First-principles data

CdIn4P4S (R3m), +2% biaxial strain in the (0001) plane, other dimensions held by r2SCAN => calculated band gap 0.8 eV
RhGe (F-43m) by r2SCAN+rVV10 => D(E) averaged from about 0.2 eV below to about 0.2 eV above EF 0.371 states/eV per atom, Fermi velocity averaged over the Fermi surface 8.831 10⁵ m/s
ZrS₂ (P6₃mc) by r2SCAN+D3(BJ) => CBM effective mass 0.71 m₀
n-decane (C₁₀H₂₂), P = 1 GPa by non-SCC DFTB+LJ (tight binding) (remark: doubtful) => CBM effective mass 9.14 m₀
Pt8SeS7 (P1), +0.8% uniaxial strain along [010] by HSE06 => V/N 17 A^3/atom
Ba₂BiNbO₆ (C2/m) by r2SCAN => CBM effective mass 0.53 m₀
ScHSSe (Cmc2₁), +2% equibiaxial strain in (010) by HSE06+D3(BJ) => calculated band gap 2.1 eV
GaSb₂Se (C2/m), input structure in space group C2/m by r2SCAN => V/N 33 A^3/atom
Y₃As₂Bi (P3̄m1), ordering with P3m1 symmetry, 33% of pairs unlike by LAK (remark: doubtful: a label or description may not fit the structure that was computed) => D(E) averaged from about 0.4 eV below to about 0.4 eV above EF 0.155 states/eV per atom
SrZrO3 (Cmcm), +5.4% shear strain between [100] and [001] by PET-OMAD-S (machine-learned potential) => energy relative to the unstrained structure 9.971 meV/atom, tangential stress 4.322 GPa
Pt₃Fe₂Co (Pmm2) by PBEsol => V/N 13 A^3/atom
Zr₂TiPt₄Si₄ (Immm), under uniaxial strain of -1.2% in the [010] direction by r2SCAN+SOC => D(E) averaged from about 0.4 eV below to about 0.4 eV above EF 0.337 states/eV per atom
Mo₂CoNi₂Si₄ (P3m1) by PET-OMat-S (machine-learned potential) => compression modulus 171 GPa
Ni₈As₂P (C2/m) by HSE06 => D(E) averaged from about 0.4 eV below to about 0.4 eV above EF 0.293 states/eV per atom
AgAlTe₂ (I4̄2d), +3% equibiaxial strain in (100) by r2SCAN => directionally averaged hole effective mass (harmonic mean) 0.299 m₀, energy relative to the unstrained structure 8.699 meV/atom, half-trace of the in-plane stress tensor (compression negative) 1.488 GPa
Ba₃CaPb₂O₈ (P3̄m1) by PBEsol => V/N 18 A^3/atom
Ga₃BP₄ (Amm2) by PBEsol => V/N 18 A^3/atom
Hf₂ReMn₃ (R3̄m) by vdW-DF-C09 => magnetic moment per atom 0.5 μB per atom
CaPbAg4Ge2S8 (P222) by HSE06 => V/N 22 A^3/atom
monoclinic Ni₃Se₄ by r2SCAN => formation enthalpy -0.3 eV per atom
Nb₄B₂SnSe (P6̄m2) by MACE-MPA-0 (machine-learned potential) => arithmetic mean of the Voigt and Reuss shear moduli 80.64 GPa, Hill-averaged Young's modulus 203.6 GPa, C11 238.5 GPa, C12 65.35 GPa, C13 107.8 GPa, C33 257.4 GPa
TlLuTe₂ (P6₃/mmc) by CAM-B3LYP+SOC => C33 58.15 GPa, C44 16.16 GPa, νH 0.261, polycrystalline longitudinal sound velocity 2.757 km s⁻¹, isotropic aggregate VS 1.567 km s⁻¹, Debye temperature from elastic wave velocities 158.4 K
LuNiIn₂ (Cmcm) by PET-OMat-S (machine-learned potential) => arithmetic mean of the Voigt and Reuss shear moduli 33.82 GPa, Hill-averaged Young's modulus 89.26 GPa, νH 0.320, polycrystalline longitudinal sound velocity 3.670 km s⁻¹, isotropic aggregate VS 1.889 km s⁻¹, Debye temperature from elastic wave velocities 230.9 K
Sr₃PtAl₂InSb₂ (Amm2) by PET-OMAD-S (machine-learned potential) (remark: without LO-TO splitting) => highest optical phonon frequency at Γ 289 cm^-1
Hf₂ZrVN₄ (Pmmm) by PBEsol => formation enthalpy -1.7 eV per atom
TiNi₆Ga (P4/mmm) by HSE06 => D(E) averaged from about 0.2 eV below to about 0.2 eV above EF 0.482 states/eV per atom
MgAl₂SnO₆ (P3̄m1) by r2SCAN+D3(BJ) => calculated band gap 0.5 eV
InF₃ (R3̄c) by PBE0@PBE => calculated smallest valence-to-conduction band gap at the same k-point 7.114 eV; vs experiment: band gap = 8.2 eV
CsHfBr3 (P63/mmc) by PBEsol => lowest zone-center optical phonon frequency (negative if imaginary) 14.16 cm^-1
As₄Te₃S₃ (Cm), +1.2% equibiaxial strain in (001) by r2SCAN+D3(BJ) (remark: doubtful) => CBM effective mass 0.27 m₀
CoGaGe (P4/nmm), -1.2% equibiaxial strain in (001) by MACE-MPA-0 (machine-learned potential) => V/N 14 A^3/atom
NbF₄ (I4/mmm) by vdW-DF3-opt1 => V/N 13 A^3/atom